First-principles data

Calculations on Sr2La2MgRu3O12 [P21/c] with r2SCAN yield a Ru–O nearest-neighbor distance of 1.96 Å, a Mg–O nearest-neighbor distance of 2.01 Å, a La–O nearest-neighbor distance of 2.31 Å and a Sr–O nearest-neighbor distance of 2.47 Å.

Calculations on PuO2(SO4) [P21/c] with r²SCAN+U yield a S–O nearest-neighbor distance of 1.47 Å and a Pu–O nearest-neighbor distance of 1.72 Å.

With r2SCAN, we obtain for Y3Ir2AuZn3 [P-62m] an Ir–Zn nearest-neighbor distance of 2.70 Å, an Au–Zn nearest-neighbor distance of 2.71 Å and an Y–Ir nearest-neighbor distance of 2.91 Å.

Calculations on Ag2HgMnCl6 [R3] with r²SCAN+U+rVV10 yield a Hg–Cl nearest-neighbor distance of 2.46 Å, a Mn–Cl nearest-neighbor distance of 2.46 Å and an Ag–Cl nearest-neighbor distance of 2.52 Å.